Simulation summary

α-cristobalite SiO2(101) with 4.9 single silanols per nm², band of the C-H stretch of CH bonded to two C and Ru (5 modes per cell) at the reacting site before the step O-Ru(C5H5)* + H2O + H2O → O-Ru(OH)* + CpH + H2O (earlier: RuCp2 binds at O-H and loses Cp as CpH), 1.6 nm² cell
functional: DFT (PBEsol)
mean bond length ⟨r⟩ of the stretching bonds: 1.092 Å

the reaction Ni(CH2CHCH)(Cp)* → Ni(Cp)* + CH2CHCH* on Ni-terminated δ-Ni2Si(100) (axes b < a < c)
functional: harmonic transition-state theory on optB88-vdW//rev-vdW-DF2
remark: the same calculation in rev-vdW-DF2 missed its lab check on barriers; an adsorbate's ring lies on the surface, and has nearly left its metal
log10 of the forward rate constant in s⁻¹ at 200 °C: 9.4
log10 of the forward rate constant in s⁻¹ at 300 °C: 10.1
log10 of the forward rate constant in s⁻¹ at 400 °C: 10.6

clean AlN(101̄0) slab, Ge atom (in GeH3; bonded to 3 H, and to N of the surface) of reacted GeH4 (split into GeH3 (on N) and H (on Al)), surface coverage 1.08 nm⁻²
functional: PBEsol ΔSCF on r2SCAN+rVV10 geometries
remark: not checked against measurements; a 3p hole stands in for the 3d one; other products may be lower
XPS chemical shift of Ge 3d5/2 vs. Ge bonded to 4 H in GeH₄(g): -0.81 eV

reaction MoO2Cl2(g) + 9 SiH2I2(g) → MoSi2(s) + 2 SiI3OH(g) + 4 SiHI3(g) + SiCl2(g) + 6 H2(g)
functional: CCSD(T) with measured sublimation enthalpies and rev-vdW-DF2's formation energy of the solid
ΔH_298K for the reaction: -4.47 eV

hydroxylated monoclinic HfO₂ (1̄11) facet with 2.3 terminal OH and 2.3 μ-OH groups per nm², N atom (bonded to 2 C and Si, and to Hf of the surface) of intact adsorbed SiH2(NMe2)2, surface coverage 0.76 nm⁻²
functional: HSE06 ΔSCF on r2SCAN+rVV10 geometries
remark: its lab check passed, but had no case like this; a bond of the surface opens
BE(N 1s) relative to E_vac of the surface prior to adsorption (single-line experimental calibration): 403.90 eV

trinickel silicide in Pm3̄m, no. 221, Ge impurity, element-rich limits at μi = μi(pure element) or where a vacancy formation energy reaches zero, other compounds neglected
functional: PBEsol on r2SCAN geometries
remark: the same calculation in r2SCAN missed its lab check; this route is in doubt
Ni-rich equilibrium activation enthalpy of diffusion via V_Ni, with its most stable site as the zero of energy: 4.37 eV
Si-rich equilibrium activation enthalpy of diffusion via V_Ni, with its most stable site as the zero of energy: 1.78 eV

reaction of HF with SiF(OH)₂(GeH₃) in water to give SiF₂(OH)₂ and GeH₄, non-ionized species at 1 mol·L⁻¹ in pure water, solvent not modeled explicitly
functional: DLPNO-CCSD(T)/CBS//B3LYP-D4 plus ωB97M-V/SMD solvation
remark: checked against only a few measurements; the continuum hydrates HF too weakly
reaction Gibbs energy ΔrG at 25 °C: -138.4 kJ mol⁻¹

amorphous indium gallium zinc oxide with an atomic ratio of In:Ga:Zn = 1:1:4, O atom (bonded to 1 In, 1 Ga and 2 Zn; 3.26 Å from the defect) at an O vacancy (charge 0; the missing O was bonded to 4 Zn; nearest metals Zn at 1.6 Å, Zn at 1.7 Å, Zn at 1.8 Å, Zn at 1.8 Å and Ga at 3.5 Å)
functional: LAK on r2SCAN geometries
remark: such values missed their lab check; a learned potential made the glass; the sign means little, as η is near 1
¹⁷O QCC (C_Q): -1.49 MHz

AlN:Mg,Ti (16.7 and 16.7 cat%, respectively), layered hexagonal structure with the layers fixed flat, film constrained in plane to the (0001) net of the wurtzite phase, equibiaxial strain +2%, alloy modeled by one Al₃₂Mg₈Ti₈N₄₈ SQS
functional: HSE06 on r2SCAN+rVV10 geometries
remark: this method missed its lab check
calculated band-gap energy (counting any defect levels): 1.47 eV

ordered Hf₀.₅Zr₀.₅O₂ in Pc, no. 7, N incorporated on the O sublattice neighboring Y incorporated on the Zr sublattice, polar orthorhombic phase, Hf and Zr in alternate (001) planes, charge +1, spin 1/2, on the O site with 2 Hf and 1 Zr at a mean 2.11 Å, about C1 symmetry, nucleus: Zr with 7 O at 1.99 to 2.26 Å, 2.99 Å from the atom with the most spin
functional: DD-PBE0 on HSE06 geometries
remark: the isotropic part is numerically unsure by about 3 MHz; the isotropic part lacks core polarization
a_iso(⁹¹Zr): -5.96 MHz

Pd2Si in P-62m, Li migration by the vacancy mechanism, on Pd's site, paired with a vacancy of Pd
functional: optB86b-vdW on r2SCAN geometries
remark: not checked against measurements
vacancy–solute binding energy, positive for attraction: 0.11 eV

amorphous oxide of Ga and Zn in the atomic ratio 1:5, O atom (bonded to 1 Ga and 3 Zn; 3.01 Å from the defect) at an O vacancy holding one H (charge +1; as H on metal; the missing O was bonded to 1 Ga and 3 Zn; nearest metals Ga at 1.8 Å, Zn at 2.0 Å, Zn at 2.5 Å, Zn at 2.7 Å and Ga at 3.2 Å)
functional: LAK on r2SCAN geometries
remark: such values missed their lab check; a learned potential made the glass
¹⁷O QCC (C_Q): 3.66 MHz

amorphous indium gallium zinc oxide with an atomic ratio of In:Ga:Zn = 1:3:2, Ga atom (bonded to 4 O at 1.83 to 1.90 Å), defect-free, melt-quenched sample 6
functional: LAK on r2SCAN geometries
remark: such values missed their lab check; a learned potential made the glass
⁷¹Ga quadrupole coupling constant (C_Q): 12.9 MHz

hydroxylated α-Al₂O₃(0001) with 15.3 bridging OH/nm², reaction O-H* + VCl4 → O-VCl3* + HCl (first ligand exchange), surface supercell of 1.37 nm²
functional: HSE06-D3(BJ)//r2SCAN+rVV10
remark: r2SCAN+rVV10 missed its lab check on barriers; other bonds change too
barrier height referenced to the adsorbed state: 1.33 eV
ETS − E(separated reactants): -0.74 eV
reverse barrier height with respect to the products in their adsorbed state: 0.87 eV

clean GaAs(001)(2×4)-β2, reaction Si2H6(g) → SiH3* + SiH3* (dissociative adsorption) at the two atoms of one dimer (bare As and bare As), dimer of the uppermost layer, lateral cell area of 2.55 nm²
functional: HSE06-D3(BJ)//r2SCAN+rVV10
remark: r2SCAN+rVV10 missed its lab check on barriers
barrier height referenced to the adsorbed state: 2.15 eV
ETS − E(separated reactants): 1.42 eV
reverse reaction barrier: 0.77 eV
max(Ej − Ei) over all states i and later states j of the reaction path: 2.15 eV

NbP in I41md, free-standing 0.66 nm thick (112) film, 6 atomic layers, unlike faces with the top one Nb-terminated, with 3.4 O atoms/nm² adsorbed in an ordered layer on the top face
functional: RPBE on rescaled r2SCAN geometries
density of states at the Fermi energy per conductor atom: 0.574 states/(eV atom)